Calculated properties

1. rhombohedral ordered Cd0.6Hg0.2Zn0.2S(11-20) surface in No. 160, t_film = 8.1 Å: HSE06 ionization energy 6.48 eV
2. orthorhombic Al2PdPt2Zr3Mg(110) surface in No. 38, t_film = 3.5 Å: r2SCAN ionization energy 3.76 eV